1. B$_2$GeMgO$_6$ (R$\bar{3}$), +1.5% [1$\bar{1}$00]/[0001] shear strain: DFT-r2SCAN mean electron mass 1.05 electron masses
2. vacancy-ordered double perovskite rubidium hexachloroplatinate(IV), +1% (001) biaxial strain: DFT-PBEsol (remark: doubtful: the result may have an error that comes from the set-up or the analysis) mean electron mass 0.70 electron masses
3. Ga$_2$Se$_2$Te (I4$_1$md): DFT-HSE06 (remark: doubtful) mean electron mass 0.39 electron masses
4. Ca$_2$CdMgP$_4$Sr$_2$ (Cm), +2% uniaxial deformation along [100], cell otherwise fixed: DFT-PBEsol mean electron mass 0.35 electron masses